{"compound": "tetragonal CoPt3", "space_group": "I4/mmm", "method": "PET-OMat-S (machine-learned potential)", "compression modulus [GPa]": 213}
{"compound": "NiAu2Si", "space_group": "I-4m2", "method": "PET-OMat-S (machine-learned potential)", "ΔEf [eV per atom]": 0.1}